DFT (PBEsol) gives a neutral tellurium monovacancy (site 1 of 3) in ordered GeS0.4Te0.6 (Cm, no. 8) (30-atom cell, chemical potentials of the pure elements) a formation energy of 2.25 eV.